First-principles data

a photovoltaic cell's simulation (drift-diffusion, with HSE06's gap and AMSET on r2SCAN's bands) predicts that Ca3UAs4 (calcium uranium arsenide) (I4/mmm, #139) has an optical-to-electrical conversion efficiency under 450 nm laser irradiation of 3.6 %, a FF under 450 nm laser irradiation of 53 %, a short-circuit current density J_sc normalized to laser irradiance at 450 nm of 360 mA/W and a V_oc under 450 nm laser irradiation of 0.19 V.